Computed values

DFT (LDA) gives rutile TiO2 with 1 Zr for Ti in 8 formula units ((110) film clamped to the lattice of IrO2, space group P1, the ideal rutile cell's axes a ≤ b, single domain at 0 K and fixed strain) (remark: the same calculation in r2SCAN+rVV10 missed its lab check; for one orientation of the dopants; the cell is polar, so this may be a frozen ferroelectric's response; undoped rutile TiO2 comes out much too soft) a minimum principal static relative permittivity of 144, a middle principal value of the diagonalised static permittivity tensor of 186 and a largest principal zero-frequency dielectric constant of 371. DFT-PBEsol gives perovskite SrTiO3 with 3 Ba for Sr in 4 formula units (lowest arrangement found, (001) film at -1% biaxial strain, space group Pm, pseudocubic axes a ≤ b, single domain at 0 K and fixed strain) (remark: the same calculation in r2SCAN+rVV10 missed its lab check; functionals give different space groups; for one orientation of the dopants; the cell is polar, so this may be a frozen ferroelectric's response; omits the quantum motion that keeps real SrTiO3 non-polar) a minimum principal static relative permittivity of 34.4, a middle principal value of the diagonalised static permittivity tensor of 365 and a largest principal zero-frequency dielectric constant of 520. r2SCAN+rVV10 with PBEsol's Born charges and ε∞ predicts that the Ruddlesden-Popper phase Ca$_4$Sn$_3$O$_{10}$ (stress-free, space group P21/c, the ideal Ruddlesden-Popper cell's axes a ≤ b, single domain at 0 K and fixed strain) (remark: the Ruddlesden-Popper cell can't hold tilts that may lower it) has a minimum principal static relative permittivity of 13.4, a middle principal value of the diagonalised static permittivity tensor of 13.7 and a largest principal zero-frequency dielectric constant of 15.0. DFT (LDA) predicts that TiO$_2$:Zn (rutile, 1 Zn_Ti + 1 V_O in 8 f.u.) (lowest-energy configuration found, relaxed at zero stress, space group Cm, ideal rutile axes a ≤ b, single domain, clamped, 0 K) (remark: the same calculation in r2SCAN+rVV10 missed its lab check; the cell is polar, so this may be a frozen ferroelectric's response; undoped rutile TiO2 comes out much too soft) has a minimum principal static relative permittivity of 50.9, a middle principal value of the diagonalised static permittivity tensor of 60.3 and a largest principal zero-frequency dielectric constant of 80.7. DFT-PBEsol predicts that CaTiO$_3$ (perovskite) with vacancy concentrations of 1/8 V_Ca and 1/8 V_O per formula unit (stress-free P1 cell, most stable ordering found, pseudocubic frame with a ≤ b ≤ c, single-domain state at 0 K, strain held fixed) (remark: the same calculation in r2SCAN+rVV10 missed its lab check; functionals disagree over twofold along one direction; functionals give different space groups; the cell is polar, so this may be a frozen ferroelectric's response; r2SCAN+rVV10 overestimates undoped CaTiO3's permittivity) has a minimum principal static relative permittivity of 42.9, a middle principal value of the diagonalised static permittivity tensor of 76.5 and a largest principal zero-frequency dielectric constant of 101. r2SCAN+rVV10 with PBEsol's Born charges and ε∞ gives TiO$_2$:Y (rutile, 2 Y_Ti + 1 V_O in 8 f.u.) (lowest arrangement found, (110) film clamped to the lattice of SnO2, space group Imm2, the ideal rutile cell's axes a ≤ b, single domain at 0 K and fixed strain) (remark: this method missed its lab check; for one orientation of the dopants; undoped rutile TiO2 comes out much too soft) a minimum principal static relative permittivity of 13.8, a middle principal value of the diagonalised static permittivity tensor of 55.2 and a largest principal zero-frequency dielectric constant of 61.5. DFT (LDA) gives the perovskite phase of BaTiO$_3$ ((111) film clamped to the lattice of SrRuO3, space group R3m, pseudocubic axes a ≤ b ≤ c, single domain at 0 K and fixed strain) (remark: the same calculation in r2SCAN+rVV10 missed its lab check; functionals disagree over twofold along one direction; the cell is polar, so this may be a frozen ferroelectric's response) a minimum principal static relative permittivity of 144, a middle principal value of the diagonalised static permittivity tensor of 165 and a largest principal zero-frequency dielectric constant of 178. DFT-PBEsol predicts that TiO$_2$:Al (rutile, 2 Al_Ti + 1 V_O in 16 f.u.) (monodomain (110) epilayer, +1% biaxial strain, most stable arrangement identified, sp. gr. Cm, ideal rutile crystal axes a ≤ b, constant-strain conditions at 0 K) (remark: the same calculation in r2SCAN+rVV10 missed its lab check; the rutile cell can't hold a distortion that may lower it; for one orientation of the dopants; the cell is polar, so this may be a frozen ferroelectric's response; undoped rutile TiO2 comes out much too soft) has a minimum principal static relative permittivity of 71.4, a middle principal value of the diagonalised static permittivity tensor of 148 and a largest principal zero-frequency dielectric constant of 149. DFT (LDA) gives perovskite SrTiO$_3$:Zr (1 Zr_Ti per 4 f.u.) ((111) film at -2% biaxial strain, space group P1, pseudocubic axes a ≤ b ≤ c, single domain at 0 K and fixed strain) (remark: the same calculation in r2SCAN+rVV10 missed its lab check; for one orientation of the dopants; the cell is polar, so this may be a frozen ferroelectric's response; omits the quantum motion that keeps real SrTiO3 non-polar) a minimum principal static relative permittivity of 74.2, a middle principal value of the diagonalised static permittivity tensor of 148 and a largest principal zero-frequency dielectric constant of 268. DFT-PBEsol predicts that rutile TiO2 with 2 Al for Ti and 1 O vacancy in 8 formula units (lowest arrangement found, (100) film at +2% biaxial strain, space group P1, the ideal rutile cell's axes, single domain at 0 K and fixed strain) (remark: the same calculation in r2SCAN+rVV10 missed its lab check; the cell is polar, so this may be a frozen ferroelectric's response; undoped rutile TiO2 comes out much too soft) has a minimum principal static relative permittivity of 26.0, a middle principal value of the diagonalised static permittivity tensor of 31.9 and a largest principal zero-frequency dielectric constant of 101. DFT (LDA) gives rutile TiO$_2$ codoped with 1 Al_Ti and 1 F_O per 8 f.u. (coherent (101) epitaxy on RuO$_2$, most stable of the configurations tested, P1, ideal rutile setting, single-domain state at 0 K, strain held fixed) (remark: the same calculation in r2SCAN+rVV10 missed its lab check; for one orientation of the dopants; undoped rutile TiO2 comes out much too soft) a minimum principal static relative permittivity of 62.5, a middle principal value of the diagonalised static permittivity tensor of 92.6 and a largest principal zero-frequency dielectric constant of 103. DFT (LDA) gives rutile-type TiO$_2$ with 1 Hf substituted for Ti per 8 formula units ((110) film at +2% biaxial strain, space group Cm, the ideal rutile cell's axes a ≤ b, single domain at 0 K and fixed strain) (remark: the same calculation in r2SCAN+rVV10 missed its lab check; functionals disagree on whether it's polar; for one orientation of the dopants; the cell is polar, so this may be a frozen ferroelectric's response; its symmetry isn't settled; undoped rutile TiO2 comes out much too soft) a minimum principal static relative permittivity of 88.3, a middle principal value of the diagonalised static permittivity tensor of 233 and a largest principal zero-frequency dielectric constant of 2930.